[EAM (force field)] PtNiCu2 [R3m]: lowest Γ-point phonon frequency excluding acoustic modes (imaginary reported as negative) = 60.85 1/cm
[MACE-MPA-0 (machine-learned potential)] TaNb4C5 [C2/m]: lowest Γ-point phonon frequency excluding acoustic modes (imaginary reported as negative) = 108.2 1/cm
[GFN1-xTB (tight binding)] CuPt-ordered In2PAs [R3m], +0.5% uniaxial strain along [0001]: lowest Γ-point phonon frequency excluding acoustic modes (imaginary reported as negative) = 29.49 1/cm
[PET-OMAD-S (machine-learned potential)] Ta2P3 [Pnma]: lowest Γ-point phonon frequency excluding acoustic modes (imaginary reported as negative) = 42.65 1/cm
[rigid-ion Morse (force field)] Ba2ZrTiO6 [P4mm], -3% biaxial strain in the (110) plane, other dimensions held (remark: doubtful): lowest Γ-point phonon frequency excluding acoustic modes (imaginary reported as negative) = 119.1 1/cm
[CHGNet 0.3.0 (machine-learned potential)] GeWO5 [I4mm]: lowest Γ-point phonon frequency excluding acoustic modes (imaginary reported as negative) = -61.37 1/cm
[PET-MAD-S 1.6 (machine-learned potential)] GaAl11 [Amm2]: lowest Γ-point phonon frequency excluding acoustic modes (imaginary reported as negative) = 65.28 1/cm
[Tersoff (force field)] SiGe [Pmma], at 6 GPa: lowest Γ-point phonon frequency excluding acoustic modes (imaginary reported as negative) = 180.3 1/cm
[PET-OMat-S (machine-learned potential)] GeSi2 [Imma]: lowest Γ-point phonon frequency excluding acoustic modes (imaginary reported as negative) = 102.0 1/cm
[r2SCAN] Hf2ZrC3 [I4/mmm], on the lattice of Hf2TiC3: lowest Γ-point phonon frequency excluding acoustic modes (imaginary reported as negative) = 145.6 1/cm
[MACE-MPA-0 (machine-learned potential)] Lu4ZrO4Se4 [C2/m]: lowest Γ-point phonon frequency excluding acoustic modes (imaginary reported as negative) = 46.52 1/cm
[LDA] Ag2PbGeO4 [P-3m1]: lowest Γ-point phonon frequency excluding acoustic modes (imaginary reported as negative) = 20.72 1/cm